Calculated properties

r2SCAN+rVV10 gives BF3(ads) on clean Ti(0001) (intact molecule, surface coverage 0.84 nm^-2) (remark: the slab's magnetism is unchecked; the slab's magnetism is probably much exaggerated; at best metastable, as a reacted form is lower in r2SCAN+rVV10) a shortest B-Ti bond length between adsorbate and surface of 2.40 Å, a shortest F-Ti bond length between adsorbate and surface of 2.20 Å and a largest Δd(B-F) on adsorption of 0.108 Å.